{"formula": "HfMoPt8", "sg": "P-1", "xc": "DFT-PBE", "density of states N(E) averaged over approximately E_F ± 0.2 eV [states/eV per atom]": 1.019}
{"formula": "BiSbTe3", "case": "sheet, +2.4% biaxial strain in its plane", "xc": "PBEsol+D3(BJ)", "IP [eV]": 5.1}
{"formula": "Hf2Ti3N5", "sg": "I4/mmm", "case": "+1.5% uniaxial strain along [100]", "xc": "DFT-PBEsol", "unit-cell parameter c [Å]": 21.60, "theoretical density [g/cm3]": 9.184, "mean nearest-neighbor separation [Å]": 2.099, "minimum first-shell coordination distance d_min of Ti [Å]": 2.033, "maximum distance from Ti to its first-shell neighbors [Å]": 2.237, "⟨ε_⊥⟩ [%]": -0.371}
{"formula": "CdInAlO4", "case": "sheet", "xc": "SevenNet-0 (machine-learned potential)", "heat of formation [eV atom⁻¹]": -1.7}
{"formula": "InBN₂", "sg": "R3m", "xc": "DFT-PBE", "CBM effective mass [mₑ]": 0.15}
{"formula": "TiCoNi2Al4", "sg": "Pm", "xc": "PET-OMat-S (machine-learned potential)", "compression modulus [GPa]": 107}
{"formula": "wurtzite AlP", "sg": "P63mc", "case": "at 1 GPa", "measured": "AlP (F-43m) at ambient pressure: smallest direct gap 3.6 eV (298 K, at zone centre)", "xc": "PBE0@PBE", "theoretical minimum direct energy gap [eV]": 3.926}
{"formula": "AlY₂Sc₂N₅", "sg": "R3m", "xc": "PET-OMAD-S+D3(BJ) (machine-learned potential)", "compression modulus [GPa]": 196}